Calculated properties

When trigonal Cs2RbGe3I9 [P-3m1] is calculated with GGA-PBE, the lowest zone-center optical phonon frequency (negative if imaginary) is -87.94 cm^-1. We ran PBE+U on orthorhombic MnFeAlO4 [Pnma] and found that its unit cell dimension a is 10.38 Å, its lattice constant b is 6.032 Å and its lattice parameter c is 5.017 Å. When tetragonal Ru2CoPtSi8 [P4mm] is calculated with MACE-MPA-0 (machine-learned potential), the volume per atom is 15 Å³ per atom. We ran GGA-PBE on Mg2CrIr5B2 [P4/mbm] and found that its heat of formation is -0.4 eV per atom.